compound & space group & case & theory & remark & result \\
\hline
MgTiZnGa & Pmmm & - & r²SCAN+SOC & - & DOS near E$_F$ (about ±0.2 eV) 0.429 states/eV per atom; average Fermi velocity 4.575 10⁵ m/s \\
monoclinic PtNb$_2$Ta$_2$ & Cm & - & HSE12s & - & theoretical VBM–CBM gap 0.00 eV \\
monoclinic TlRbKI$_3$ & C2/c & - & GGA-PBEsol & - & mean electronic dielectric constant ε$_∞$ 3.779; direction-averaged n(0) 1.944 \\
Y5In & P4/mmm & - & SevenNet-0 (machine-learned potential) & - & volume 30.9 A^3/atom \\
orthorhombic Cd$_3$HgSTe$_3$ & Amm2 & - & GGA-PBEsol & - & ΔH$_f$ -0.33 eV/atom \\
Nb10MnRe & I4/mmm & - & r²SCAN & - & volume 17.1 A^3/atom \\
tetragonal Li$_2$NaRbS$_2$ & P4mm & - & TASK & doubtful & harmonic mean of the directional hole effective masses 1.315 m_0 \\
rhombohedral Ga$_3$InTe$_2$Se$_2$ & R3m & (0001) in-plane biaxial strain of +0.5% & PBEsol+D3(BJ) & doubtful: the gap is so narrow that the bands may be crossed or inverted & theoretical VBM–CBM gap 0.07 eV \\